Calculated properties

Task: estimate the r²SCAN result for a (112)-oriented surface of AuPtHf (No. 129).
Answer: electron work function 3.81 eV

Q: What does r²SCAN give for a (100)-oriented surface of WScC2 (No. 141)?
A: The electron work function is 3.37 eV.

Task: estimate the r²SCAN+rVV10 result for a (011)-oriented surface of Sc4SiTe3 (No. 13).
Answer: electron work function 3.43 eV

Q: What does r²SCAN give for a (301)-oriented surface of Au4Mn (No. 87)?
A: The electron work function is 4.66 eV.